First-principles data

(111)-oriented CaSc₄Au₅ surface (P4/mmm) by r²SCAN => surface energy per unit area 1.16 J/m^2
Sc3Ge2 (P4/mbm), (100) surface by r²SCAN => r2SCAN molecular adsorption energy of CH₄ -0.30 eV
ScHfSb (P4/nmm) by r2SCAN+rVV10 => bulk modulus B 97 GPa
(0001)-oriented GdBiO₃ surface (R3̄) by r²SCAN => VBM depth below vacuum 4.07 eV
tetragonal In₂S₃, no spin by r2SCAN+rVV10 => ΔE_f -0.78 eV/atom; vs lab value: In2S3 (I41/amd): formation enthalpy -355.6 kJ/mol (298 K)
Hf₅IrAl₂ (I4/mcm) by r²SCAN (remark: the magnetic order is undecided) => largest atomic magnetic moment 0.11 Bohr magnetons, magnetization 0.08 T, magnitude of the spin polarization at the Fermi level 1 %, energy gain of the FM state over the most stable alternative spin configuration 3 meV per magnetic atom
CsLaMgTe3 (Cmcm) by r2SCAN+rVV10 (remark: another defect is cheaper) => lowest antisite pair formation energy 1.84 eV
Bi₄O₃(BO₃)₂ (P2₁/c) by r²SCAN => hole polaron level above the VBM 1.55 eV, stabilisation energy of the self-trapped hole relative to the delocalised hole 0.613 eV